DFT results

## Mg3SnSe4 (space group I-42m)
PET-OMAD-S (machine-learned potential) results
enthalpy of formation: -0.9 eV/atom

## PtSeTe (space group P-3m1)
PET-OMat-S (machine-learned potential) results
remark: doubtful: it includes the strain energy of another functional's geometry
enthalpy of formation: -0.4 eV/atom

## TaNb3Co8Ga4 (space group Pm-3m)
PBEsol results
enthalpy of formation: -0.4 eV/atom

## Ba3LaO4 (space group Pmn21)
LDA results
remark: doubtful: it includes the strain energy of another functional's geometry
enthalpy of formation: -2.8 eV/atom

## TaTiMoAl8Ni (space group P3m1)
PBEsol results
enthalpy of formation: -0.3 eV/atom

## SrCaRuCuZn6 (space group Cm)
MS-B86bl results
remark: doubtful: it includes the strain energy of another functional's geometry
enthalpy of formation: -0.1 eV/atom

## Ca2LaCu (space group P4mm)
LDA results
remark: doubtful: it includes the strain energy of another functional's geometry
enthalpy of formation: 0.0 eV/atom

## Ti4Mo3 (space group R-3m)
r2SCAN results
enthalpy of formation: 0.0 eV/atom

## InGa3N3As (space group Cm)
HSE06 results
remark: doubtful: it includes the strain energy of another functional's geometry
enthalpy of formation: 0.0 eV/atom

## InAuNiSn (space group C2/m)
MACE-MPA-0 (machine-learned potential) results
enthalpy of formation: -0.2 eV/atom

## Nb3SeS (space group Cmcm)
MS2 results
remark: doubtful: it includes the strain energy of another functional's geometry
enthalpy of formation: -0.7 eV/atom

## Ca3Mg2Ga (space group Cmmm)
PET-OMat-S (machine-learned potential) results
enthalpy of formation: -0.2 eV/atom

## ordered Sc4Se1.5S1.5 (space group C2/m)
PBEsol results
enthalpy of formation: -1.6 eV/atom

## Y6Cu4AgAu (space group I4/mmm)
LDA results
remark: doubtful: it includes the strain energy of another functional's geometry
enthalpy of formation: -0.3 eV/atom

## LaYNiCu (space group F-43m)
HSE06 results
remark: doubtful: it includes the strain energy of another functional's geometry
enthalpy of formation: -0.2 eV/atom

## Ta2RuPt (space group C2/m)
r2SCAN results
enthalpy of formation: -0.5 eV/atom

## filled β-Mn-type Mo3Ni2N
r2SCAN results
enthalpy of formation: -0.3 eV/atom

## Hf3TaS2Te5Se (space group Pm)
rVV10 results
enthalpy of formation: -0.9 eV/atom

## Hg2Zn6SeSTe6 (space group Cm)
r2SCAN results
enthalpy of formation: -0.5 eV/atom

## ordered MgSe0.5Te0.5 (space group R-3m)
MACE-MPA-0 (machine-learned potential) results
enthalpy of formation: -1.0 eV/atom

## Al2Se5 (space group C2/m)
r2SCAN results
remark: doubtful: it includes the strain energy of another functional's geometry
enthalpy of formation: -0.7 eV/atom

## Ca5Ir3O12 (space group P-62m)
SevenNet-l3i5 (machine-learned potential) results
enthalpy of formation: -1.9 eV/atom

## NaB6C (space group Amm2)
PBEsol results
enthalpy of formation: -0.1 eV/atom

## PuB2C (space group R-3m)
LDA results
remark: doubtful: it includes the strain energy of another functional's geometry
enthalpy of formation: -0.4 eV/atom